Simulation summary

Formula & Case & Method & Remark & Initial-state Si 2p binding-energy shift (relative to the mean line inside the Si) [eV] \\
\hline
SiO$_2$/Si(110) (model 2) & model's only Si atom bonded to three O and one H in the amorphous SiO2 in a stack & PBEsol on HSE06 geometries & atoms' shifts narrowly missed their lab check; one small model of the interface; the frozen core made Si's shifts 12% too large in test molecules; includes this model's interface dipole & 0.94 \\